interstitial oxygen in low-density amorphous InGaZnO4 (5.53 g/cm³), at a site where it rests at charge 0 as a peroxide ion, with O bonded to Zn at 2.05 Å, Zn at 2.05 Å, Zn at 2.35 Å, and O bonded to Zn at 2.14 Å, In at 2.20 Å, In at 2.26 Å by HSE06 (remark: a learned potential made the glass; not checked against measurements, and a related check on crystals missed; a single hole may be bound too weakly; one site in one model) -> acceptor level (0/-1) below Ec 0.79 eV, double acceptor level (-1/-2) below Ec 1.20 eV, acceptor level (0/-1) above Ev 1.77 eV, double acceptor level (-1/-2) above Ev 1.36 eV